formula	symmetry	functional	result
LaNi₂P₄	I4/mmm, #139	r2SCAN meta-GGA	magnitude of C_Q(Ni) 6.39 MHz; highest Ni NQR frequency 3.19 MHz; V_zz(P) 7.79 ×10²¹ V/m²; P quadrupolar asymmetry parameter η_Q 0.61
C₁₆H₁₀FNOS	P1̄, #2	r2SCAN+rVV10	magnitude of C_Q(N) 3.83 MHz; highest N NQR frequency 3.24 MHz; V_zz(S) 22.2 ×10²¹ V/m²; S quadrupolar asymmetry parameter η_Q 0.98; magnitude of C_Q(S) 37.3 MHz; highest S NQR frequency 21.4 MHz